GeTiO$_{4}$ (P2/c, monoclinic)
functional: PET-OMAD-S (machine-learned potential)
bulk modulus B$_{0}$: 228 GPa

InGaB$_{2}$N$_{4}$ (Amm2, orthorhombic)
functional: PBEsol
bulk modulus B$_{0}$: 232 GPa

CuAuIn (Imma, orthorhombic)
functional: PET-OMat-S (machine-learned potential)
bulk modulus B$_{0}$: 81 GPa

Ru2PtIn (I4/mmm)
functional: PET-MAD-S 1.6 (machine-learned potential)
bulk modulus B$_{0}$: 205 GPa